[rev-vdW-DF2] OH-terminated amorphous SiO2 (4.1 OH nm⁻²), band of the Si-O stretch of OH bonded to Si (mixed with the motion of the slab's own bonds; the lower in wavenumber of 2 such; one mode per cell) at the reacting site before the step O-H* + SiH2I2 → O-SiH2I* + HI, computational cell 1.5 nm² in area (remark: one small patch, and a learned potential made the glass): ⟨d⟩ of the stretching bonds = 1.649 Å
[rev-vdW-DF2] otherwise H-covered Si(110), band of the Si-H stretch of SiH bonded to Si (one mode per cell) at the reacting site after the step Si2H5* → SiH* + SiH4(g) (at two bonded surface atoms (Si-Si2H5 and Si-H)), 1.3 nm² cell (remark: the product may have lower forms): ⟨d⟩ of the stretching bonds = 1.525 Å
[r2SCAN+rVV10] β-phase Si3N4 (0001) surface with areal densities of 6.0 NH2/nm² and 6.0 NH/nm², band of the antisymmetric N-H stretch of weakly hydrogen-bonded NH2 bonded to Si (5 modes per cell) at the reacting site before the step Mo(CO)6 → Mo(CO)5* + CO, computational cell 1.5 nm² in area: ⟨d⟩ of the stretching bonds = 1.011 Å, Cartesian interatomic force constant along the bond = 41.8 eV/Å², H···N hydrogen-bond length = 2.24 Å